Simulation summary

## (11-20) CoPtCu surface (P3m1, No. 156), 6.6 Å slab
PBEsol results
average nearest-neighbor distance: 2.436 angstrom
z_max − z_min of the slab's atomic positions: 5.311 angstrom
shortest interatomic distance: 2.309 angstrom

## HfTiS2Se2 (Pm, No. 6), isolated sheet, 1 monolayer
PBE+D3(BJ) results
average nearest-neighbor distance: 2.496 angstrom
separation of the outermost nuclei along the surface normal: 3.055 angstrom
unit-cell parameter a: 3.557 angstrom
unit cell dimension b: 6.152 angstrom